First-principles data

β-GaO(OH) (space group Pmn21) was studied in a fit to the RPA's screening (on r2SCAN's bands), where its inverse screening length equals 1.50 Å⁻¹.